First-principles data

PET-OMat-S (machine-learned potential) predicts that Ba$_{2}$Ga$_{3}$Pd (Fmmm, #69) (remark: without LO-TO splitting) has a top zone-centre optical mode of 185 1/cm.

PET-OMat-S (machine-learned potential) gives Au$_{4}$Ge$_{2}$MnNiS$_{8}$ (Amm2, #38) (remark: without LO-TO splitting) a top zone-centre optical mode of 327 1/cm.

SevenNet-l3i5 (machine-learned potential) predicts that F$_{6}$HoLiRb$_{2}$ (Fm-3m, #225) (remark: without LO-TO splitting) has a top zone-centre optical mode of 466 1/cm.

PET-MAD-S 1.6 (machine-learned potential) predicts that Cu$_{2}$MgPd$_{5}$ (I4/mmm, #139) (remark: without LO-TO splitting) has a top zone-centre optical mode of 256 1/cm.